## monoclinic HfO₂, Pd on the Hf site (PdHf), M_tot = 1 μ_B at q = -1, M_tot = 0 μ_B at q = -2, metastable state at q = -1
r²SCAN results
remark: a lower electronic state was found; the carrier changes its orbital on the way; the host also self-traps holes; such barriers missed their lab check, and real ones can be far lower
Marcus barrier for hole capture in charge state -2: 0.01 eV

## diamond cubic Si (space group Fd-3m), Ni on Si's site, net spin 1 μB at charge +1 and 0 μB at charge 0
HISS results
remark: the spin is unsure; a lower electronic state was found; other motions may carry the capture; the carrier changes its orbital on the way; such barriers missed their lab check, and real ones can be far lower
ΔE_b for e⁻ capture (Marcus), initial charge state +1: 1.29 eV